- amorphous In-Ga-Zn-O (In:Ga:Zn = 3:1:1), 14 Ga atoms, defect-free, quenched sample 8: DFT-r2SCAN (remark: such values missed their lab check; a learned potential made the glass) mean size of the quadrupole coupling C_Q of ⁷¹Ga (over all) 15.4 MHz, mean size of the quadrupole coupling C_Q of ⁷¹Ga (over the 8 bonded to 4 O) 14.3 MHz, mean size of the quadrupole coupling C_Q of ⁷¹Ga (over the 5 bonded to 5 O) 16.8 MHz